an N vacancy with added S near the interface of Si3N4 on the polar faces of GaN, 1.4 Å into the GaN from interface 1, the Ga face, (0001), of GaN against Si3N4 | TASK (remark: one site in one model; one charge is only metastable; the same calculation in HSE06 missed its lab check) | (+1/-1) charge transition level above the VBM of GaN 3.63 eV